harmonic transition-state theory on rev-vdW-DF2 gives the reaction HCOOH* → HCO* + OH* on Ru(0001) precovered with 1.3 dmpd per nm² (1.59 nm² cell, dmpd: 2,4-dimethylpentadienyl) (remark: this method missed its lab check on clean surfaces' barriers; any barrier to entering the layer is left out) a base-10 logarithm of the reaction probability per incident gas molecule at 300 °C, if not blocked by the layer of -0.1.
harmonic transition-state theory on r²SCAN+rVV10//rev-vdW-DF2 predicts that the reaction Mo((CH3)3CN)2(N(CH3)2)2* → Mo((CH3)3CN)(N(CH3)2)2* + (CH3)3CN* on Mo(321) precovered with 3.0 N(CH3)2 per nm² (1.67 nm² cell) (remark: the same calculation in rev-vdW-DF2 missed its lab check on clean surfaces' barriers; the saddle has no imaginary mode on a rigid slab; any barrier to entering the layer is left out; may be too fast, as any rise to the separated fragments isn't counted) has a base-10 logarithm of the reaction probability per incident gas molecule at 300 °C, if not blocked by the layer of -14.1.
harmonic transition-state theory on rev-vdW-DF2 predicts that *RhF6 → *RhF5 + *F on Rh(111) predosed with zinc to 15.9 atoms nm⁻² (1.01 nm² surface supercell) (remark: this method missed its lab check on clean surfaces' barriers; may be too fast, as any rise to the separated fragments isn't counted; further bonds break past the saddle) has a log10 of the probability of reaction per surface impingement from the gas at 300 °C of 0.0.